First-principles data

compound  case  theory  remark  log10 of the reactive sticking coefficient at 300 °C, neglecting site blocking by the layer
elementary step *N2H4 → 2 *NH2 on Rh(111) in the presence of 3.0 preadsorbed PF3 species per nm²  surface cell area 1.01 nm²  harmonic transition-state theory on RPBE//rev-vdW-DF2  any barrier to entering the layer is left out  -1.5
HCHO* → CH2* + O* step on an Ru(0001) slab with 3.1 Me-amd per nm² already adsorbed  1.59 nm² cell, Me-amd: N,N'-dimethylacetamidinate  harmonic transition-state theory on RPBE//rev-vdW-DF2  any barrier to entering the layer is left out  -13.5